* Zr2Co2Pt (space group P4/mbm, No. 127): DFT-r2SCAN average volume per atom 15.8 Å³ per atom
* BaSrAu2 (space group P4/mmm, No. 123): DFT-r2SCAN average volume per atom 29.6 Å³ per atom
* Y4SiAs2S (space group P2/m, No. 10): DFT-r2SCAN average volume per atom 24.0 Å³ per atom
* Ni2PtZn (space group I-4m2, No. 119): DFT-r2SCAN average volume per atom 12.4 Å³ per atom
* Hf3Fe8Ge (space group R3m, No. 160): DFT-r2SCAN average volume per atom 14.0 Å³ per atom
* NaPb2PuBr8 (space group P-1, No. 2): r2SCAN+rVV10 average volume per atom 34.5 Å³ per atom
* Cs3V4O8(TeO3)2Cl (space group Pnnm, No. 58): r2SCAN+U average volume per atom 19.0 Å³ per atom
* NaAgCeCl6 (space group P-31c, No. 163): r2SCAN+rVV10 average volume per atom 26.5 Å³ per atom
* La6Ni3Sn14 (space group Pmm2): DFT-r2SCAN average volume per atom 25.8 Å³ per atom
* La2AgZn5 (space group Cmcm, No. 63): DFT-r2SCAN average volume per atom 21.0 Å³ per atom
* Ca2NiPt3Si4 (space group P-4m2, No. 115): DFT-r2SCAN average volume per atom 16.9 Å³ per atom
* KTl2YF6 (space group P21/c, No. 14): DFT-r2SCAN average volume per atom 19.6 Å³ per atom